- the gas-phase reaction Hf(NEtMe)(OMe)3 → Hf(OMe)3 + NEtMe: a collision-limit estimate on PBE0-D3(BJ) (remark: not checked against measurements) maximum possible log10 k∞ at 200 °C, k∞ in s⁻¹ -19.1, maximum possible log10 k∞ at 300 °C, k∞ in s⁻¹ -12.2, maximum possible log10 k∞ at 400 °C, k∞ in s⁻¹ -7.4
- gas-phase reaction TaCpCl4 → TaCpCl3 + Cl: a collision-limit estimate on PBE0-D3(BJ) (remark: not checked against measurements) maximum possible log10 k∞ at 200 °C, k∞ in s⁻¹ -18.5, maximum possible log10 k∞ at 300 °C, k∞ in s⁻¹ -12.3, maximum possible log10 k∞ at 400 °C, k∞ in s⁻¹ -8.0
- gas-phase reaction W(CO)5(PF3) → W(CO)4(PF3) + CO: a collision-limit estimate on r2SCAN-D4//PBE0-D3(BJ) (remark: not checked against measurements) maximum possible log10 k∞ at 200 °C, k∞ in s⁻¹ -4.2, maximum possible log10 k∞ at 300 °C, k∞ in s⁻¹ -0.2, maximum possible log10 k∞ at 400 °C, k∞ in s⁻¹ 2.5
- gas-phase reaction HfCpH3 → HfCpH2 + H: a collision-limit estimate on r2SCAN-D4//PBE0-D3(BJ) (remark: not checked against measurements) maximum possible log10 k∞ at 200 °C, k∞ in s⁻¹ -18.7, maximum possible log10 k∞ at 300 °C, k∞ in s⁻¹ -12.4, maximum possible log10 k∞ at 400 °C, k∞ in s⁻¹ -8.1
- gas-phase reaction LaCp2(OSiMe3) → LaCp2 + OSiMe3: a collision-limit estimate on CCSD(T)//PBE0-D3(BJ) (remark: not checked against measurements; a large T1 diagnostic) maximum possible log10 k∞ at 200 °C, k∞ in s⁻¹ -42.2, maximum possible log10 k∞ at 300 °C, k∞ in s⁻¹ -31.4, maximum possible log10 k∞ at 400 °C, k∞ in s⁻¹ -23.8
- gas-phase reaction Hf(NiPr2)(OMe)3 → Hf(OMe)3 + NiPr2: a collision-limit estimate on r2SCAN-D4//PBE0-D3(BJ) (remark: not checked against measurements) maximum possible log10 k∞ at 200 °C, k∞ in s⁻¹ -17.6, maximum possible log10 k∞ at 300 °C, k∞ in s⁻¹ -10.8, maximum possible log10 k∞ at 400 °C, k∞ in s⁻¹ -6.1
- gas-phase reaction TiPh(OMe)3 → Ti(OMe)3 + Ph: a collision-limit estimate on CCSD(T)//PBE0-D3(BJ) (remark: not checked against measurements) maximum possible log10 k∞ at 200 °C, k∞ in s⁻¹ -12.6, maximum possible log10 k∞ at 300 °C, k∞ in s⁻¹ -7.0, maximum possible log10 k∞ at 400 °C, k∞ in s⁻¹ -3.0
- gas-phase reaction TiI(OMe)3 → Ti(OMe)3 + I: a collision-limit estimate on CCSD(T)//PBE0-D3(BJ) (remark: not checked against measurements) maximum possible log10 k∞ at 200 °C, k∞ in s⁻¹ -13.4, maximum possible log10 k∞ at 300 °C, k∞ in s⁻¹ -8.0, maximum possible log10 k∞ at 400 °C, k∞ in s⁻¹ -4.2
- the gas-phase reaction Ta(SiH3)Cl4 → TaCl4 + SiH3: a collision-limit estimate on r2SCAN-D4//PBE0-D3(BJ) (remark: not checked against measurements) maximum possible log10 k∞ at 200 °C, k∞ in s⁻¹ -1.4, maximum possible log10 k∞ at 300 °C, k∞ in s⁻¹ 2.0
- gas-phase reaction GaMe2(SiCl3) → GaMe2 + SiCl3: a collision-limit estimate on CCSD(T)//PBE0-D3(BJ) (remark: not checked against measurements) maximum possible log10 k∞ at 200 °C, k∞ in s⁻¹ -15.1, maximum possible log10 k∞ at 300 °C, k∞ in s⁻¹ -9.2, maximum possible log10 k∞ at 400 °C, k∞ in s⁻¹ -5.0
- gas-phase reaction Cr(CO)5(NH3) → Cr(CO)5 + NH3: a collision-limit estimate on ωB97M-V//PBE0-D3(BJ) (remark: not checked against measurements) maximum possible log10 k∞ at 200 °C, k∞ in s⁻¹ 4.9, maximum possible log10 k∞ at 300 °C, k∞ in s⁻¹ 7.1, maximum possible log10 k∞ at 400 °C, k∞ in s⁻¹ 8.6
- the gas-phase reaction AlMeCl2(AsH3) → AlMeCl2 + AsH3: a collision-limit estimate on CCSD(T)//PBE0-D3(BJ) (remark: not checked against measurements) maximum possible log10 k∞ at 200 °C, k∞ in s⁻¹ 12.5
- gas-phase reaction Mg(hmds)2 → Mg(hmds) + hmds, hmds: bis(trimethylsilyl)amido: a collision-limit estimate on r2SCAN-D4//PBE0-D3(BJ) (remark: not checked against measurements) maximum possible log10 k∞ at 200 °C, k∞ in s⁻¹ -22.8, maximum possible log10 k∞ at 300 °C, k∞ in s⁻¹ -15.2, maximum possible log10 k∞ at 400 °C, k∞ in s⁻¹ -9.9
- gas-phase reaction [Zr(vinyl)4]2 → 2 Zr(vinyl)4: a collision-limit estimate on PBE0-D3(BJ) (remark: not checked against measurements; at the collision or kT/h limit) maximum possible log10 k∞ at 300 °C, k∞ in s⁻¹ 13.1
- gas-phase reaction Mg(OAc)2 → Mg(OAc) + OAc: a collision-limit estimate on CCSD(T)//PBE0-D3(BJ) (remark: not checked against measurements; the program warned about an electronic state) maximum possible log10 k∞ at 200 °C, k∞ in s⁻¹ -41.0, maximum possible log10 k∞ at 300 °C, k∞ in s⁻¹ -30.4, maximum possible log10 k∞ at 400 °C, k∞ in s⁻¹ -23.0
- gas-phase reaction [AlCl2(OAc)]2 → 2 AlCl2(OAc): a collision-limit estimate on r2SCAN-D4//PBE0-D3(BJ) (remark: not checked against measurements) maximum possible log10 k∞ at 200 °C, k∞ in s⁻¹ 2.6, maximum possible log10 k∞ at 300 °C, k∞ in s⁻¹ 5.5, maximum possible log10 k∞ at 400 °C, k∞ in s⁻¹ 7.6
- gas-phase reaction TaF5(NH3) → TaF5 + NH3: a collision-limit estimate on r2SCAN-D4//PBE0-D3(BJ) (remark: not checked against measurements) maximum possible log10 k∞ at 200 °C, k∞ in s⁻¹ 3.1, maximum possible log10 k∞ at 300 °C, k∞ in s⁻¹ 5.5, maximum possible log10 k∞ at 400 °C, k∞ in s⁻¹ 7.1
- gas-phase reaction Sc(C5Me5)3 → Sc(C5Me5)2 + C5Me5: a collision-limit estimate on ωB97M(2)//PBE0-D3(BJ) (remark: not checked against measurements) maximum possible log10 k∞ at 200 °C, k∞ in s⁻¹ 5.2, maximum possible log10 k∞ at 300 °C, k∞ in s⁻¹ 8.2, maximum possible log10 k∞ at 400 °C, k∞ in s⁻¹ 10.3
- gas-phase reaction LaCp2F → LaCp2 + F: a collision-limit estimate on PBE0-D3(BJ) (remark: not checked against measurements) maximum possible log10 k∞ at 200 °C, k∞ in s⁻¹ -53.1, maximum possible log10 k∞ at 300 °C, k∞ in s⁻¹ -40.9, maximum possible log10 k∞ at 400 °C, k∞ in s⁻¹ -32.3
- gas-phase reaction HfMe(OMe)3 → Hf(OMe)3 + Me: a collision-limit estimate on ωB97M-V//PBE0-D3(BJ) (remark: not checked against measurements) maximum possible log10 k∞ at 200 °C, k∞ in s⁻¹ -17.4, maximum possible log10 k∞ at 300 °C, k∞ in s⁻¹ -11.1, maximum possible log10 k∞ at 400 °C, k∞ in s⁻¹ -6.6
- the gas-phase reaction [IrCl(cod)]2 → 2 IrCl(cod), cod: 1,5-cyclooctadiene: a collision-limit estimate on PBE0-D3(BJ) (remark: not checked against measurements) maximum possible log10 k∞ at 200 °C, k∞ in s⁻¹ -7.3, maximum possible log10 k∞ at 300 °C, k∞ in s⁻¹ -2.3, maximum possible log10 k∞ at 400 °C, k∞ in s⁻¹ 1.1
- gas-phase reaction ZrCpMe3 → ZrCpMe2 + Me: a collision-limit estimate on r2SCAN-D4//PBE0-D3(BJ) (remark: not checked against measurements) maximum possible log10 k∞ at 400 °C, k∞ in s⁻¹ -3.6
- gas-phase reaction Ta(GeH3)Cl4 → TaCl4 + GeH3: a collision-limit estimate on ωB97M-V//PBE0-D3(BJ) (remark: not checked against measurements) maximum possible log10 k∞ at 200 °C, k∞ in s⁻¹ 0.3
- gas-phase reaction Cr(CO)5(PF3) → Cr(CO)5 + PF3: a collision-limit estimate on CCSD(T)//PBE0-D3(BJ) (remark: not checked against measurements) maximum possible log10 k∞ at 200 °C, k∞ in s⁻¹ -0.6, maximum possible log10 k∞ at 300 °C, k∞ in s⁻¹ 2.8, maximum possible log10 k∞ at 400 °C, k∞ in s⁻¹ 5.2